Calculated properties

## ScAgCuGa in F-43m
DFT-PBEsol results
c<sub>44</sub>: 48.03 GPa
ν<sub>VRH</sub>: 0.392

## Zr<sub>4</sub>InGeN<sub>2</sub> in P-6m2
PET-OMat-S (machine-learned potential) results
c<sub>44</sub>: 86.42 GPa
ν<sub>VRH</sub>: 0.278
longitudinal sound speed in the polycrystalline material: 5.655 km/s
transverse acoustic velocity v<sub>T</sub> in polycrystalline form: 3.135 km/s
θ<sub>D</sub> from the mean sound velocity: 405.8 K